hydroxylated α-cristobalite SiO2(101) (single silanols, 4.9 OH/nm²), band of the O-H stretch of OH bonded to Hf (one mode per cell) at the reacting site after the step Hf-O-H* + HfCl4 → Hf-O-HfCl3* + HCl (earlier: HfCl4 binds at O-H and loses Cl as HCl, then H2O replaces the grafted group's Cl with OH, releasing HCl (three times)), computational cell 1.6 nm² in area
functional: rev-vdW-DF2
remark: such values missed their lab check in r2SCAN+rVV10; the product may have lower forms
ω_harm: 3736 cm-1

ZnInGaO4 [R3m, #160], iron substitutional on gallium, ordered model, q = 0, 5 unpaired e⁻, defect density 1e20 cm⁻³, orientational average
functional: HSE06 (partly with r²SCAN force constants) + T-matrix and Boltzmann transport
remark: the same calculation in r2SCAN missed its lab check; leaves out scattering by the defect's spin or reorientation; the real, disordered material conducts heat much less well
phononic thermal conductivity kph at 200 K: 44.4 W m-1 K-1
phononic thermal conductivity kph at 400 K: 17.7 W m-1 K-1
phononic thermal conductivity kph at 600 K: 11.0 W m-1 K-1